Simulation summary

HSE06 at r²SCAN's lattice gives Si on C's site next to a vacancy of C in 4H-SiC (P63mc) (4H polytype, charge -1, C1 symmetry) a mean separation of the defect's silicon atom from 4 neighbouring silicon atoms of 2.191 Å.